DFT results

Within r2SCAN+D4, HP2O2F3 (P21) is found to have a computed energy band gap of 6.27 eV. Within PBE, U2ReH6 (Fm-3m) is found to have a maximum atomic magnetic moment μ_max of 2.42 Bohr magnetons, a magnetization of 0.83 T, an absolute spin polarisation at the Fermi level of 36 % and an energy by which FM order is favored over the best competing order of 106 meV per magnetic atom. RbLaTiO4 (P4/nmm) was studied in r2SCAN+rVV10, where its density ρ equals 5.45 g/cm3, its E_compound − E_competing phases equals -13 meV per atom and its atomization energy per atom equals 6.35 eV/atom. Ca2Ir6B (Fm-3m) was studied in PBE, where its volume equals 15.4 Å3/atom. Ni2PtO4 (Cmmm) was studied in r2SCAN+U, where its maximum atomic magnetic moment μ_max equals 1.69 Bohr magnetons, its magnetization equals 0.00 T and its energy by which FM order is favored over the best competing order equals -84 meV per magnetic atom. PdAu (Pm-3m) was studied in r2SCAN, where its B0 equals 166 GPa. Within r2SCAN, cesium hexafluorotantalate (F-43m) is found to have a volume of 24.7 Å3/atom. GdTa4C5 (R-3m) was studied in r2SCAN, where its density ρ equals 13.08 g/cm3, its E_compound − E_competing phases equals -3 meV per atom, its atomization energy per atom equals 8.02 eV/atom and its DOS at the Fermi level equals 0.26 per eV per atom. Within HSE06, Na2LuBiS4 (R-3m) is found to have a computed Eg (direct) of 2.61 eV. Within r2SCAN, CsLuS2 (P63/mmc) is found to have a density ρ of 5.56 g/cm3, an E_compound − E_competing phases of -67 meV per atom and an atomization energy per atom of 4.82 eV/atom. barium hexafluororhodate(IV) (R-3m) was studied in r2SCAN, where its E_form equals -2.75 eV/atom. Within PBE, Ta2IrB3 (Cmcm) is found to have a magnetization M of 0.00 Bohr magnetons per atom. Within DD-RSH-CAM with spin-orbit coupling, NaAgI2 (I41/amd) is found to have a computed energy band gap of 3.93 eV. Co5Se4I2 (P-4m2) was studied in r2SCAN+rVV10, where its density ρ equals 5.39 g/cm3, its E_compound − E_competing phases equals 26 meV per atom and its atomization energy per atom equals 3.77 eV/atom. Within r2SCAN+rVV10, Bi2Hf5S13 (P2/m) is found to have an E_form of -1.41 eV/atom. Tl2MgO4 (Imma) was studied in r2SCAN, where its computed energy band gap equals 0.16 eV.